Computed values

[DFT-HSE06] L12 MnPt3 (space group No. 221): DOS within ~0.4 eV of EF = 0.507 states/eV per atom, maximum spin magnetic moment on a single atom = 4.338 Bohr magnetons; vs measured: ordered moment = 3.6 μB (Cu3Au type, for Mn, 77 K, neutron diffraction and magnetization)